With r²SCAN+rVV10, we obtain for a self-trapped hole in Ac3Si2S8I in C2/c a trapping energy of 0.39 eV, a level above valence band of 1.35 eV and a distortion energy of 0.96 eV.